| Crystal | Space group | Case | Method | Remark | Result |
|---|---|---|---|---|---|
| MgZnSe<sub>2</sub> | No. 115 | Ru dopant on a Mg site (Ru<sub>Mg</sub>), ordered alloy | HSE06 hybrid DFT | - | zero-phonon energy for hole capture at a centre of charge -1 2.27 eV; reorganization energy for hole capture by the q = -1 defect 0.23 eV; average vibrational quantum for hole capture by a center of charge -1 29 meV; Huang–Rhys factor (lower bound) for hole capture in the -1 charge state 7.7; classical hole capture barrier (q = -1) 4.67 eV; emission maximum assuming radiative hole capture by a center of charge -1 2.05 eV |
| YAl<sub>3</sub>N<sub>4</sub> | No. 8 | Er dopant on an Y site (Er<sub>Y</sub>), ordered alloy | HSE06 hybrid DFT | - | zero-phonon line for electron capture in charge state +1 3.29 eV; d<sub>FC</sub> (electron capture, initial charge state +1) 1.03 eV; mean phonon energy E<sub>ph</sub> for capture of an electron by the +1 charge state 56 meV; classical NMP barrier (e⁻ capture, initial charge state +1) 1.24 eV; PL peak position for radiative electron capture by the +1 charge state 2.26 eV; PL band width W(300 K) for electron capture by the +1 state 0.63 eV |
| GaAlSb<sub>2</sub> | No. 115 | vanadium dopant on a Ga site, ordered alloy | DD-RSH-CAM | this method missed its lab check on levels | zero-phonon line for electron capture in charge state 0 0.66 eV; d<sub>FC</sub> (electron capture, initial charge state 0) 0.17 eV; mean phonon energy E<sub>ph</sub> for capture of an electron by the 0 charge state 20 meV; Huang–Rhys factor (lower bound) for electron capture in the 0 charge state 8.4; classical NMP barrier (e⁻ capture, initial charge state 0) 0.36 eV; PL peak position for radiative electron capture by the 0 charge state 0.49 eV |
| Mg<sub>3</sub>CdTe<sub>4</sub> | No. 215 | P dopant on a Cd site (P<sub>Cd</sub>), ordered alloy | HSE06 hybrid DFT | a charge may not be stable | zero-phonon energy for hole capture at a centre of charge 0 1.51 eV; reorganization energy for hole capture by the q = 0 defect 0.85 eV; average vibrational quantum for hole capture by a center of charge 0 23 meV; Huang–Rhys factor (lower bound) for hole capture in the 0 charge state 36.8; classical hole capture barrier (q = 0) 0.13 eV; emission maximum assuming radiative hole capture by a center of charge 0 0.66 eV |
| In<sub>3</sub>AlAs<sub>4</sub> | No. 215 | Li dopant on an Al site (Li<sub>Al</sub>), ordered alloy | HSE06 hybrid DFT | not converged with the cell's size | zero-phonon line for electron capture in charge state -1 0.86 eV; d<sub>FC</sub> (electron capture, initial charge state -1) 0.33 eV; mean phonon energy E<sub>ph</sub> for capture of an electron by the -1 charge state 25 meV; Huang–Rhys factor (lower bound) for electron capture in the -1 charge state 13.5; classical NMP barrier (e⁻ capture, initial charge state -1) 0.21 eV; PL peak position for radiative electron capture by the -1 charge state 0.53 eV |
| hexagonal lanthanum sesquioxide | No. 164 | interstitial Co (Co<sub>i</sub>) | r2SCAN with HSE06 band edges | a lower state may be missing | zero-phonon line for electron capture in charge state +2 3.07 eV; d<sub>FC</sub> (electron capture, initial charge state +2) 0.86 eV; mean phonon energy E<sub>ph</sub> for capture of an electron by the +2 charge state 49 meV; Huang–Rhys factor (lower bound) for electron capture in the +2 charge state 17.8; classical NMP barrier (e⁻ capture, initial charge state +2) 1.41 eV; PL band width W(300 K) for electron capture by the +2 state 0.56 eV |
| B20 ruthenium monosilicide | - | interstitial K (K<sub>i</sub>) | r2SCAN with HSE06 band edges | an unsure finite-size correction; the carriers may be the host's own; a lower state may be missing; the guest may have taken a host atom's site; this method missed its lab check on levels | zero-phonon energy for hole capture at a centre of charge 0 0.41 eV |
| 2H-MoTe2 | P63/mmc | interstitial Ni | r2SCAN+rVV10 with HSE06 band edges | a lower state may be missing | zero-phonon line for electron capture in charge state +1 0.88 eV; d<sub>FC</sub> (electron capture, initial charge state +1) 0.05 eV; PL band width W(300 K) for electron capture by the +1 state 0.12 eV |
| clausthalite (lead monoselenide) | - | Nb dopant on a Pb site (Nb<sub>Pb</sub>) | r2SCAN+rVV10 with HSE06 band edges | this method missed its lab check on levels | zero-phonon energy for hole capture at a centre of charge +2 0.50 eV; reorganization energy for hole capture by the q = +2 defect 0.20 eV; average vibrational quantum for hole capture by a center of charge +2 19 meV; Huang–Rhys factor (lower bound) for hole capture in the +2 charge state 10.4; classical hole capture barrier (q = +2) 0.12 eV; 300 K emission peak width (FWHM) for capture of a VBM hole by the +2 charge state 0.24 eV |
| MgAl2O4 spinel | Fd-3m | Y on Mg's site | r2SCAN with HSE06 band edges + a polaron self-interaction correction | this method missed its lab check on levels | zero-phonon energy for hole capture at a centre of charge 0 6.86 eV; reorganization energy for hole capture by the q = 0 defect 1.04 eV; average vibrational quantum for hole capture by a center of charge 0 86 meV; Huang–Rhys factor (lower bound) for hole capture in the 0 charge state 12.2; classical hole capture barrier (q = 0) 8.10 eV; 300 K emission peak width (FWHM) for capture of a VBM hole by the 0 charge state 0.73 eV |
| GaAl3P4 | P-43m | Rh on Al's site, an ordered alloy | HSE06 hybrid DFT | - | zero-phonon energy for hole capture at a centre of charge -1 1.23 eV; reorganization energy for hole capture by the q = -1 defect 0.21 eV; average vibrational quantum for hole capture by a center of charge -1 34 meV; Huang–Rhys factor (lower bound) for hole capture in the -1 charge state 6.2; classical hole capture barrier (q = -1) 1.22 eV; emission maximum assuming radiative hole capture by a center of charge -1 1.02 eV |
| Si2CN4 | Aea2 | La on Si's site | HSE06 hybrid DFT | the carriers may be the host's own; not checked against measurements | zero-phonon line for electron capture in charge state 0 4.65 eV; d<sub>FC</sub> (electron capture, initial charge state 0) 1.18 eV; mean phonon energy E<sub>ph</sub> for capture of an electron by the 0 charge state 88 meV; classical NMP barrier (e⁻ capture, initial charge state 0) 2.56 eV; PL peak position for radiative electron capture by the 0 charge state 3.47 eV; PL band width W(300 K) for electron capture by the 0 state 0.78 eV |
| sphalerite zinc telluride | - | interstitial Fe (Fe<sub>i</sub>) | DD-RSH-CAM | a lower state may be missing; this method missed its lab check on levels | zero-phonon line for electron capture in charge state +2 1.52 eV; d<sub>FC</sub> (electron capture, initial charge state +2) 0.19 eV; mean phonon energy E<sub>ph</sub> for capture of an electron by the +2 charge state 22 meV; Huang–Rhys factor (lower bound) for electron capture in the +2 charge state 8.9; classical NMP barrier (e⁻ capture, initial charge state +2) 2.30 eV; PL peak position for radiative electron capture by the +2 charge state 1.33 eV |
| monoclinic diarsenic triselenide | No. 14 | Er dopant on an As site (Er<sub>As</sub>), 4e position, CN = 3 (Se), average neighbour distance 2.42 Å | r2SCAN+rVV10 with HSE06 band edges | a lower state may be missing | zero-phonon line for electron capture in charge state +2 1.49 eV |
| t-tellurium | - | interstitial Pd (Pd<sub>i</sub>) | r2SCAN+rVV10 with HSE06 band edges | an unsure finite-size correction; a lower state may be missing; this method missed its lab check on levels | zero-phonon energy for hole capture at a centre of charge +1 0.32 eV |
| ScAl<sub>7</sub>N<sub>8</sub> | No. 8 | Ca dopant on an Al site (Ca<sub>Al</sub>), atomically ordered alloy, substitution at the 2a Wyckoff site, 4 neighbouring N atoms, average site–N distance 1.91 Å | HSE06 hybrid DFT | not checked against measurements | zero-phonon line for electron capture in charge state 0 4.31 eV; d<sub>FC</sub> (electron capture, initial charge state 0) 0.76 eV; mean phonon energy E<sub>ph</sub> for capture of an electron by the 0 charge state 74 meV; Huang–Rhys factor (lower bound) for electron capture in the 0 charge state 10.2; classical NMP barrier (e⁻ capture, initial charge state 0) 4.13 eV; PL peak position for radiative electron capture by the 0 charge state 3.54 eV |
| zircon (ZrSiO<sub>4</sub>) | - | Pb dopant on a Zr site (Pb<sub>Zr</sub>) | HSE06 hybrid DFT | a charge may not be stable | zero-phonon energy for hole capture at a centre of charge -1 3.49 eV; reorganization energy for hole capture by the q = -1 defect 1.11 eV; average vibrational quantum for hole capture by a center of charge -1 79 meV; Huang–Rhys factor (lower bound) for hole capture in the -1 charge state 14.2; classical hole capture barrier (q = -1) 1.27 eV; emission maximum assuming radiative hole capture by a center of charge -1 2.37 eV |